Simulation summary

Task: estimate the r2SCAN meta-GGA result for Y3CuSiS7 (P63).
Answer: computed smallest direct gap 2.26 eV